First-principles data

An O atom (neighbours Ga at 1.84 Å (which has 4 O), Ga at 1.96 Å (3 O), Zn at 2.08 Å (4 O), Zn at 2.14 Å (5 O); 3.02 Å from the defect) at an O vacancy holding two H (charge 0; as two H on metals; the missing O was bonded to 1 Ga and 3 Zn; nearest metals Zn at 2.0 Å, Zn at 2.1 Å, Ga at 2.6 Å, Zn at 2.8 Å and Zn at 3.3 Å) in amorphous In-Ga-Zn oxide (In:Ga:Zn = 1:3:6) was studied in LAK ΔSCF on r2SCAN geometries (remark: not checked against measurements; a learned potential made the glass), where its ΔBE(O 1s) relative to the O mean in the defect-free film equals 0.65 eV.
An O atom (bonded to 3 In and 1 Ga; 2.76 Å from the defect) at interstitial H (charge +1; as a hydroxyl; nearest metals In at 2.5 Å, In at 2.6 Å, Ga at 2.6 Å, In at 2.6 Å and In at 2.7 Å) in amorphous In-Ga-O with In:Ga = 2:1 was studied in r2SCAN (remark: not checked against measurements; a learned potential made the glass; without the cell's charged background, about 0.2 eV higher per unit of positive charge; with the core hole its sign may differ), where its ΔE_B(O 1s, initial state) with respect to the pristine-film O average equals 0.22 eV and its change in the atom's initial-state O 1s binding energy on introducing the defect equals 0.10 eV.
LuPdGa [Pnma] (at the r2SCAN equilibrium geometry, lattice constants ordered b < a < c) was studied in LAK + Boltzmann transport with a constant relaxation time (remark: the same calculation in r2SCAN missed its lab check on Hall coefficients for a constant mean free path; a component's sign depends on the scattering that is assumed; may not be converged; so anisotropic that a polycrystal's value can lie far from the mean), where its ordinary Hall coefficient for B ∥ a and ω_cτ ≪ 1 at 295 K (R_H < 0 for electrons) equals 2.52 ×10⁻¹⁰ m³/C, its ordinary R_H (B ∥ b, B → 0, 295 K) equals -0.016 ×10⁻¹⁰ m³/C, its low-field ordinary Hall coefficient R_H at 295 K for B ∥ c equals -0.294 ×10⁻¹⁰ m³/C and its directional mean of the ordinary Hall coefficient for ω_cτ ≪ 1 at 295 K (R_H < 0 for electrons) equals 0.738 ×10⁻¹⁰ m³/C.
Au in an interstitial position (Auᵢ) in 4H-silicon carbide was studied in HSE06 (remark: the guest may have taken a host atom's site), where its closest gold–carbon distance, charge state +2 equals 2.04 angstrom.
CH₂C(O)CHC(CH)O* + O* → CH₂C(O)CHC(C)O* + OH* on Mo(111) was studied in harmonic transition-state theory on optB88-vdW//rev-vdW-DF2 (remark: the same calculation in rev-vdW-DF2 missed its lab check on barriers), where its base-10 logarithm of the per-site forward rate constant in s⁻¹ at 200 °C and unit coverages equals 1.3, its base-10 logarithm of the per-site forward rate constant in s⁻¹ at 300 °C and unit coverages equals 3.3, its base-10 logarithm of the per-site forward rate constant in s⁻¹ at 400 °C and unit coverages equals 4.8 and its log₁₀(k_−1/s⁻¹), reverse step, per site with θ = 1 for each reacting adsorbate, T = 300 °C equals 2.9.
the dissociation of SiIOCH(CH₂N(CH₃)₂)(CH₃)* into SiOCH(CH₂N(CH₃)₂)(CH₃)* and I* on Ni-terminated δ-Ni₂Si(100) (cell axes b < a < c) was studied in rev-vdW-DF2 (remark: not checked against measurements), where its reaction energy for separately adsorbed reactants and products equals -0.48 eV.
Within r2SCAN, the 13 non-hydroxyl O atoms (those within 4 Å of the defect) at interstitial H (charge -1; as a hydroxyl; nearest metals Ga at 2.5 Å, In at 2.7 Å, Zn at 3.0 Å, In at 3.4 Å and In at 3.5 Å) in amorphous InGaZnO₄ generated with a cooling rate of 270 K/ps (remark: not checked against measurements; a learned potential made the glass; it may ionize in a larger cell; metals trap two of the electrons, and in HSE06 such forms are almost never as stable as charge +1; without the cell's charged background, about 0.2 eV higher per unit of positive charge) is found to have an initial-state contribution to the mean oxygen 1s binding-energy shift from the same atoms in the absence of the defect of -0.02 eV.
The band of the O-H stretch of hydrogen-bonded OH bonded to Si (the higher in wavenumber of 2 such; 2 modes per cell) at the reacting site after the step O-H* + SiMe3Cl → O-SiMe3* + HCl on amorphous SiO₂ surface carrying 4.1 × 10¹⁴ OH/cm² (1.5 nm² supercell) was studied in PBEsol (remark: not checked against measurements; one small patch, and a learned potential made the glass; the product may have lower forms; rough, from few k-points), where its I_IR per cell (in-plane, x + y) equals 2200 km/mol.